## ordered In₀.₇₅Al₀.₂₅As (space group P-43m, #215), K_In, chemically ordered alloy
DD-RSH-CAM results
nearest-neighbour distance d_NN of K (neighbour: As), charge 0: 2.96 angstrom
K displacement from the ideal lattice site, charge state 0: 0.87 angstrom
nearest-neighbour distance d_NN of K (neighbour: As), charge -1: 2.87 angstrom
K displacement from the ideal lattice site, charge state -1: 0.77 angstrom
nearest-neighbour distance d_NN of K (neighbour: As), charge -2: 2.96 angstrom
K displacement from the ideal lattice site, charge state -2: 0.87 angstrom